Calculated properties

According to r2SCAN+D3(BJ), Ir1 La1 O6 Sb1 (P312) has a density of states within about 0.4 eV of the Fermi energy of 0.396 states/eV per atom, a spin polarization near the Fermi level of -70.91 % and a largest single-site spin moment (m$_{max}$) of 0.538 Bohr magnetons.
At the HSE06 level, a neutral Na vacancy in NaICl2 (R-3m) (28-atom cell) shows a theoretical largest gap near E$_{F}$ of 2.598 eV and a theoretical E$_{LUMO}$ − E$_{HOMO}$ of 0.000 eV.
At the r2SCAN level, Ni1 Pd5 (P4/mmm) shows an atomic volume of 14 Å³ per atom.
At the PBEsol level, Ag6 Ca1 Sr2 (P6/mmm) shows a density of states within about 0.2 eV of the Fermi energy of 0.362 states/eV per atom.